Calculated properties

CFI (SiO₂) at 2 bar and 270 K, 20% Xe in Kr, emptied to 0.02 bar; VASP (PBE-D3); adsorption working capacity 0.641 mmol/g; share released 54.5 %